DFT results

[DFT (PBEsol)] tetragonal In2B3N5 in No. 119, at 2 GPa (remark: doubtful): hole conductivity effective mass (directional harmonic mean) = 0.412 m₀
[MGGAC] C10H12O8 in P-1 (remark: doubtful): hole conductivity effective mass (directional harmonic mean) = 5.964 m₀
[HSE06+D3(BJ)] Sn2H7N3O2 in P-1 (remark: doubtful): hole conductivity effective mass (directional harmonic mean) = 1.436 m₀
[HLE17] BaCaPH in P63mc (remark: doubtful): hole conductivity effective mass (directional harmonic mean) = 2.413 m₀
[rev-vdW-DF2] rhombohedral silver cyanide (AgCN) in No. 160: hole conductivity effective mass (directional harmonic mean) = 1.496 m₀
[r2SCAN meta-GGA] monoclinic WTeO6 in No. 10 (remark: doubtful): hole conductivity effective mass (directional harmonic mean) = 1.602 m₀
[r2SCAN meta-GGA] monoclinic Pb3Zn4S7 in No. 8: hole conductivity effective mass (directional harmonic mean) = 1.154 m₀
[DFT-LDA] triclinic C4H12Br6O4Ta2 in No. 2, at 1.5 GPa (remark: doubtful): hole conductivity effective mass (directional harmonic mean) = 3.314 m₀
[HSE06+D3] C10H10F6ClN2P in C2/m (remark: doubtful): hole conductivity effective mass (directional harmonic mean) = 7.555 m₀
[r2SCAN meta-GGA] Zr3Pt2NiSi3 in P3m1: hole conductivity effective mass (directional harmonic mean) = 0.615 m₀, polycrystalline shear modulus in the Voigt-Reuss-Hill approximation = 73.62 GPa, aggregate Young's modulus Y (VRH) = 191.8 GPa, C11 = 260.5 GPa, C12 = 115.3 GPa
[r2SCAN meta-GGA] monoclinic Cd4SnSiO8 in No. 10: hole conductivity effective mass (directional harmonic mean) = 5.668 m₀
[DFT (PBEsol)] rhombohedral Pb7Se3Te4 in No. 166, R-3m order with 43% unlike pairs (remark: doubtful): hole conductivity effective mass (directional harmonic mean) = 0.105 m₀
[r2SCAN meta-GGA] orthorhombic Sr2CaSe3 in No. 63, +2.25% shear strain between [001] and [010]: hole conductivity effective mass (directional harmonic mean) = 0.403 m₀, strain energy per atom = 1.066 meV per atom, shear stress τ = 0.510 GPa
[DFT-LDA] monoclinic arsenic trisulfide (As2S3) in No. 11: hole conductivity effective mass (directional harmonic mean) = 0.390 m₀
[TASK] monoclinic Mg2Cd8S6TeSe3 in No. 6, at 6 GPa: hole conductivity effective mass (directional harmonic mean) = 0.608 m₀
[WC] tetragonal Rb2PbBr2I2 in No. 139: hole conductivity effective mass (directional harmonic mean) = 0.284 m₀, C11 = 46.56 GPa, C12 = 5.16 GPa, C13 = 7.16 GPa, C33 = 31.01 GPa
[DFT (PBEsol)] monoclinic Na2AlFeO4 in No. 10 (remark: doubtful): hole conductivity effective mass (directional harmonic mean) = 1.412 m₀
[DFT-LDA] CaMoO4 in I41/a, at 16 GPa (remark: doubtful): hole conductivity effective mass (directional harmonic mean) = 2.190 m₀
[WC] tetragonal potassium niobate, +5.4% shear strain between [110] and [001] (remark: doubtful): hole conductivity effective mass (directional harmonic mean) = 1.507 m₀
[rVV10] 1T-Gd2CCl2 in No. 164 (remark: doubtful): hole conductivity effective mass (directional harmonic mean) = 1.008 m₀
[MGGAC] trigonal Hf3Si5C8 in No. 156: hole conductivity effective mass (directional harmonic mean) = 1.106 m₀
[r2SCAN meta-GGA] rhombohedral KBa2O6I in No. 148, +1.6% uniaxial strain along [11-20], other dimensions held (remark: doubtful): hole conductivity effective mass (directional harmonic mean) = 2.569 m₀
[r2SCAN+rVV10] C52H46S4 in P-1 (remark: doubtful): hole conductivity effective mass (directional harmonic mean) = 7.499 m₀
[DFT (PBEsol)] YCrO3 in Pnma, +1.6% uniaxial strain along [100], other dimensions held (remark: not the ground state): hole conductivity effective mass (directional harmonic mean) = 2.252 m₀, maximum site-projected spin moment = 2.736 μB, strain energy per atom = 2.621 meV per atom, uniaxial tensile stress (negative in compression) = 5.298 GPa [measured: unstrained YCrO3 (Pnma): ordered moment 2.96 μB (for Cr, 4.2 K)]
[r2SCAN meta-GGA] orthorhombic Ga3N2P in No. 36: hole conductivity effective mass (directional harmonic mean) = 0.401 m₀
[r2SCAN meta-GGA] trigonal RbNiO6I in No. 149 (remark: doubtful): hole conductivity effective mass (directional harmonic mean) = 4.220 m₀
[DFT-LDA] cubic potassium hexafluoroantimonate (KSbF6) in No. 225, +1% uniaxial strain along [001] (remark: doubtful): hole conductivity effective mass (directional harmonic mean) = 9.174 m₀
[r2SCAN meta-GGA] Li2AgF3 in P-3m1, at 6 GPa (remark: doubtful): hole conductivity effective mass (directional harmonic mean) = 2.732 m₀
[r2SCAN meta-GGA] monoclinic CdI3 in No. 5, +2.4% biaxial strain in the (100) plane: hole conductivity effective mass (directional harmonic mean) = 1.663 m₀, median photon energy of the optical transitions = 5.339 eV, strain energy per atom = 1.416 meV per atom, mean biaxial stress (tension positive) = 0.266 GPa
[HSE06 hybrid DFT] rhombohedral LiScZr2O6 in No. 146 (remark: doubtful): hole conductivity effective mass (directional harmonic mean) = 2.955 m₀
[r2SCAN+D3(BJ)] triclinic C16H4F6P2Se2 in No. 2: hole conductivity effective mass (directional harmonic mean) = 2.349 m₀
[r2SCAN meta-GGA] K2Ga2As3 in P21/c: hole conductivity effective mass (directional harmonic mean) = 0.414 m₀